First-principles data

When Sb6 supported on H-capped Si(111), with a single H atom per top-layer Si atom (lowest form found, unreacted with the surface) is calculated with DFT-PBEsol (remark: the same calculation in r2SCAN+rVV10 missed its lab check; rests on an intact structure that is metastable against reacting with the surface), the binding energy per atom against isolated adatoms (positive if bound) is 2.50 eV, the energy to detach one atom as an isolated adatom is 3.11 eV, the binding energy per atom against free atoms (positive if bound) is 2.63 eV, the energy to split into adsorbed clusters of 4 and 2 atoms is 1.52 eV and the energy to split into adsorbed clusters of 3 and 3 atoms is 3.05 eV.